Simulation summary

PBE predicts that a two-dimensional structure of C12Mg (remark: doubtful) has a work function of 3.88 eV.
LDA gives MgS5Zn4 [R3m] a lattice constant a of 3.786 Å, a lattice constant c of 46.57 Å, a density of 3.844 g/cm³, a mean distance to the nearest neighbour of 2.305 Å, a shortest distance from Mg to its first shell of neighbours of 2.369 Å and a longest distance from Mg to its first shell of neighbours of 2.428 Å.
PBE predicts that SnSi4 [R3m] (on the lattice of GeSi4) has a density of states within about 0.2 eV of the Fermi level of 0.096 states/eV per atom.
PBE gives GeO8Si3 [P312] (P312 chemical order, 50% hetero-pairs) (remark: doubtful: it includes the strain energy of another functional's geometry) an energy relative to the P3 order of 0.290 meV/atom.
rev-vdW-DF2 gives Al4In2N5P [P3m1] a volume of 13.7 Å³ per atom.
HSE06@PBE predicts that MgS3Se3Zn5 [P3m1] has a calculated band gap of 2.64 eV.
LDA gives HfO6RuSr2 [I4/m] (+2% (100) biaxial strain) a density of states within about 0.2 eV of the Fermi level of 0.340 states/eV per atom, a spin polarisation near the Fermi level of -62.04 % and a largest spin moment on one atom of 1.152 μB.
MACE-MPA-0 (machine-learned potential) gives Al6C10Hf3V3 [P-3m1] (-2.25% (0001) biaxial strain) an energy relative to the unstrained cell of 19.91 meV/atom and a mean in-plane stress, positive in tension of -13.09 GPa.
PBE gives Al2NbTi [Pmmm] (fixed TiWAl2 cell) a density of states within about 0.2 eV of the Fermi level of 0.684 states/eV per atom and a mean Fermi velocity of 3.778 10⁵ m/s.
PBE+D3(BJ) predicts that a two-dimensional structure of Ga2SSe (remark: doubtful) has an electron affinity of 3.87 eV.
PET-OMat-S (machine-learned potential) predicts that Cr5VC4 [P-3m1] (remark: without LO-TO splitting) has a highest zone-center phonon of 654 cm⁻¹.
PBE0 predicts that AsNNa6 [P-6m2] has a calculated band gap of 0.41 eV.